Calculated properties

r²SCAN predicts that Cl segregant at the Σ3 (112)[1-10] STGB in bcc Mo (replacing the most tightly squeezed molybdenum atom, one solute atom for every 0.73 nm²) (remark: this method missed its lab check) has a segregation energy ΔE<sub>seg</sub> from a bulk Mo substitutional site (negative if bound) of -0.25 eV.